Simulation summary

one V atom on a free-standing 1H-MoS$_{2}$ sheet with an isolated Mo vacancy by rev-vdW-DF2 on r²SCAN+rVV10 geometries (remark: the same calculation in r2SCAN+rVV10 missed its lab check) => E$_{ads}$ at the most favorable site, referenced to the isolated atom, positive for binding 12.44 eV, relative energy of the permeation transition state (reference: isolated atom) -6.40 eV, energy at the most stable site relative to an adatom on the pristine sheet -9.78 eV, energy difference between the penetration transition state and an adatom on the pristine sheet, positive if the transition state is higher -3.75 eV
one K atom on free-standing monolayer 1H-MoS2 with Nb in place of one Mo by HSE06+rVV10 on r²SCAN+rVV10 geometries (remark: the same calculation in r2SCAN+rVV10 missed its lab check) => E$_{ads}$ at the most favorable site, referenced to the isolated atom, positive for binding 3.87 eV, relative energy of the permeation transition state (reference: isolated atom) 7.76 eV, energy at the most stable site relative to an adatom on the pristine sheet -1.95 eV, energy difference between the penetration transition state and an adatom on the pristine sheet, positive if the transition state is higher 9.68 eV
lone Nb atom on free-standing graphene with a triangular tetravacancy (central C and its three neighbours missing) singly H-terminated at its 6 rim sites by rev-vdW-DF2 on r²SCAN+rVV10 geometries (remark: the same calculation in r2SCAN+rVV10 missed its lab check; a lower state that displaces an atom of the sheet isn't counted) => E$_{ads}$ at the most favorable site, referenced to the isolated atom, positive for binding 3.41 eV, energy at the most stable site relative to an adatom on the pristine sheet -1.94 eV
single Rh atom on freestanding pristine monolayer 1T-HfSe$_{2}$ by RPBE on r²SCAN+rVV10 geometries (remark: the same calculation in r2SCAN+rVV10 missed its lab check) => E$_{ads}$ at the most favorable site, referenced to the isolated atom, positive for binding 3.65 eV